GGA-PBE predicts that a sheet of SnS2 (+3% in-plane biaxial strain) (remark: without LO-TO splitting) has a highest-frequency Γ mode without LO–TO splitting of 324 cm⁻¹.
SevenNet-l3i5+D3(BJ) (machine-learned potential) predicts that In2CS (space group R3m) (remark: without LO-TO splitting) has a highest-frequency Γ mode without LO–TO splitting of 592 cm⁻¹.
r²SCAN gives 1T-PtSe2 (space group P-3m1, No. 164) (biaxial ε∥ = +2%, (0001) plane) a density of electronic states g(E) within roughly 0.2 eV on either side of the Fermi level of 0.208 states/eV per atom.
GGA-PBEsol gives C15 Ir2La a calculated band gap of 0.00 eV. Experimentally, it has a band gap of 0 eV (a metal, no gap).